Simulation summary

* Cu3AgO2 (R-3m): r2SCAN meta-GGA average volume per atom 14.1 Å^3/atom
* NaCl-type barium oxide, (001) face, 8.2 Å thick film: DFT-LDA IP 3.44 eV [experimental value: BaO (Fm-3m): ionisation energy = 5 eV (photoemission threshold)]
* Hf<sub>2</sub>ZrVTiN<sub>5</sub> (Imm2): PET-OMat-S (machine-learned potential) bulk modulus 242 GPa
* Sn<sub>2</sub>GeSeTe<sub>2</sub> (P3m1), (11-20) face, 4.3 Å thick film: DFT (PBE) IP 4.75 eV
* sodium ferrite (C2/m): r2SCAN meta-GGA maximum site-projected spin moment 4.075 μB [experimental value: NaFeO2 (β, Pna21): ordered moment = 4.2 μB (for Fe, 290 K)]
* Pb<sub>3</sub>SnS<sub>4</sub> (P4/mmm), I-on-S substitution (I<sub>S</sub>) (next to 6 Pb), 6.25% I doping: DFT (PBE) a-axis length 4.263 angstrom, c lattice constant 12.04 angstrom, mean dopant–neighbour distance over the 6 closest atoms 3.230 angstrom, change in cell volume per atom 2.803 %
* CsRbCu2Hf2N4 (I-42m): PBE+U average volume per atom 19.4 Å^3/atom
* L11 NiCu (R-3m), (10-10) surface, 4.3 Å film: PW91 calculated bandgap energy 0.00 eV
* BaSi6N8O (Imm2), neutral Si interstitial, 32-atom cell, from the pure elements: DFT-LDA (remark: doubtful: it includes the strain energy of another functional's geometry) E<sub>f</sub> 4.01 eV
* Pb<sub>3</sub>GeSSeTe<sub>2</sub> (Pmm2): rev-vdW-DF2 electron effective mass 0.14 mₑ
* Co3NiB2 (Fmm2): DFT (PBE) magnetization M 0.39 μB per atom
* ReRuB<sub>4</sub> (P-6m2), neutral missing B atom (v<sub>B</sub>) (site 1 of 2), 24 atoms per supercell: DFT (PBEsol) mean density of states in a window of roughly ±0.4 eV centred on E<sub>F</sub> 0.278 states/eV per atom
* ordered Sr<sub>0.5</sub>Ca<sub>0.5</sub>Br<sub>2</sub> (R-3m), (11-20) face, 7.8 Å thick film: HSE06@PBE IP 6.46 eV
* zinc selenide, film with its surfaces parallel to the (10-10) planes, thickness of about 14 Å, with substitution of the outermost Se by S: DFT (PBEsol) IP 5.78 eV
* Sc<sub>5</sub>InN<sub>6</sub> (C2/m): DFT (PBE) ΔH<sub>f</sub> -1.52 eV per atom
* Li2AgSn (Fm-3m), neutral Sn-on-Ag antisite, 32-atom cell: DFT (PBE) mean density of states in a window of roughly ±0.4 eV centred on E<sub>F</sub> 0.338 states/eV per atom
* ordered In<sub>0.5</sub>Al<sub>0.5</sub>P<sub>0.75</sub>As<sub>0.25</sub> (Pm), Si-on-As substitution (Si<sub>As</sub>), 1 out of 4: r2SCAN meta-GGA calculated largest spacing between adjacent energy levels near the Fermi level 1.007 eV, calculated occupied-unoccupied gap 0.000 eV
* A15 trimolybdenum silicide, neutral Si on the Mo site (Si<sub>Mo</sub>), in the molybdenum-rich limit, using a cell of 32 atoms: MS2 (remark: doubtful: it includes the strain energy of another functional's geometry) E<sub>f</sub> 2.26 eV
* Ta3Mo2 (Fmmm): EAM (force field) average volume per atom 16.9 Å^3/atom
* Ti2SiGe, (010) film, about 7 Å thick (on the ordered crystal's own axes): r2SCAN meta-GGA mean density of states in a window of roughly ±0.2 eV centred on E<sub>F</sub> 0.652 states/eV per atom
* Sc2InN3 (P-3m1), neutral N interstitial, under +3% of biaxial strain in the (0001) plane ({111} on the underlying cubic axes), 24-atom cell: DFT-LDA largest displacement of a host atom 0.616 angstrom
* manganese copper nitride (R-3m): DFT (PBEsol) (remark: not the ground state) mean density of states in a window of roughly ±0.4 eV centred on E<sub>F</sub> 1.123 states/eV per atom, spin polarization around the Fermi energy -7.27 %, maximum site-projected spin moment 1.495 μB [experimental value: Mn3CuN (tetragonal, P4/mmm): ordered moment = 1.12 μB (for Mn, Mn III site, approximate)]
* ordered W<sub>0.25</sub>Mo<sub>0.75</sub>C (P6<sub>3</sub>/mmc), S-on-C substitution (S<sub>C</sub>) (next to 6 Mo), 1 out of 16: PW91 mean density of states in a window of roughly ±0.4 eV centred on E<sub>F</sub> 0.328 states/eV per atom
* ordered Cd<sub>0.5</sub>Zn<sub>0.5</sub>Al<sub>1.5</sub>Ga<sub>0.5</sub>O<sub>4</sub> (R3m): MACE-MPA-0 (machine-learned potential) bulk modulus 169 GPa